Simulation summary

We ran GGA-PBEsol on Ag(Mg) (site 4 of 7) in Mg14YSn (Amm2) (1 of 42 replaced) and found that its D(E) averaged from about 0.4 eV below to about 0.4 eV above E_F is 0.464 states/eV per atom.